Simulation summary

Mo-substituted ScSi(010) (Sc-terminated, one Sc → Mo, site depth 4.8 Å), axes c < a < b
functional: rev-vdW-DF2
remark: run without spin, though it may be magnetic
vertical offset of Mo above the highest atoms of the clean substrate: -4.93 Å
distance of Mo from the ideal lattice position: 0.11 Å
nearest-neighbor Mo–Si distance: 2.62 Å
net Bader charge of Mo: 0.17 e
largest atomic displacement in the host lattice: 0.24 Å

CCCHCC adsorbed on the Ru(10-11) surface
functional: rev-vdW-DF2
shortest adsorbate-to-substrate C–Ru bond distance: 2.03 Å
max. C-C bond length (adsorbate): 1.46 Å
adsorbate C–H bond length: 1.10 Å

antimony-doped wurtzite GaN (4.17% of cation sites), stress-free, one quasi-random Ga46Sb2N48 cell
functional: r2SCAN+rVV10
volumetric mass density: 6.186 g/cc
effective polar phonon frequency perpendicular to c: 490 cm^-1
effective polar-mode frequency along the c-axis: 473 cm^-1

HCl/SrO-terminated tetragonal SrTiO3(001) (clean), coverage 0.83 per nm², reacted: split into Cl (on Sr) and H (on O), 1 Cl-H bond opened
functional: r2SCAN+rVV10
remark: not checked against measurements; the real surface's reconstruction is left out; other products may be lower
reaction energy for chemisorption from the gas, with reaction at the surface (negative = exothermic): -2.70 eV